Computed values

With r2SCAN, we obtain for VScN2 (I41/amd) a highest Γ-point phonon frequency without LO–TO splitting of 587 cm^-1.